Simulation summary

formula	space group	system	method	work function Φ [eV]
La3GdO (111) surface	Pm-3m, no. 221	-	r2SCAN meta-GGA	3.23
V7W2Mo2	C2/m	(110) surface	r2SCAN meta-GGA	3.94
L10 MnGa (201) surface	-	-	r2SCAN meta-GGA	4.33
FeBe3 (111) surface	Pm-3m, no. 221	-	r2SCAN meta-GGA	5.12
Mn3Ir5 (221) surface	Cmmm, no. 65	-	r2SCAN meta-GGA	5.02
Li5Hf3Se8 (100) surface	P4_332, no. 212	-	r2SCAN+rVV10	3.77
Y3IrO6	R-3	(0001) surface	r2SCAN meta-GGA	4.72
Ga2Ti5N3 (01-18) surface	R-3m, no. 166	-	r2SCAN meta-GGA	3.43
Hf4NiGa	P4/mcc	(102) surface	r2SCAN meta-GGA	3.66
Zr4Ir (231) surface	I4/m, no. 87	-	r2SCAN+rVV10	3.71
MnPt2Al4 (0001) surface	R-3m, no. 166	-	r2SCAN meta-GGA	4.09
ThFe4Co (11-22) surface	P-6m2, no. 187	-	r2SCAN meta-GGA	3.68
Y2CoRu3	R-3m	(01-12) surface	r2SCAN meta-GGA	3.42
Sn3Ge (112) surface	P-4m2, no. 115	-	r2SCAN meta-GGA	4.50
La5Sb4S (10-17) surface	R-3m, no. 166	-	r2SCAN meta-GGA	3.34
TiPt8 (211) surface	I4/mmm, no. 139	-	r2SCAN meta-GGA	5.01
MnFe4Ga	P-3m1	(01-12) surface	r2SCAN meta-GGA	4.59
Au2RhIn	P4/mmm	(106) surface	r2SCAN meta-GGA	4.84
Sc3In (111) surface	Pm-3m, no. 221	-	r2SCAN meta-GGA	3.82
Mn2ZnN (010) surface	Cmcm, no. 63	-	r2SCAN meta-GGA	3.92
TiMoB (101) surface	Cmcm, no. 63	-	r2SCAN meta-GGA	4.50
Ni4Pt5	C2/m	(310) surface	r2SCAN meta-GGA	5.15
Gd3Os (010) surface	Pnma, no. 62	-	r2SCAN meta-GGA	2.68
HfWTc2 (110) surface	Fm-3m, no. 225	-	r2SCAN meta-GGA	4.55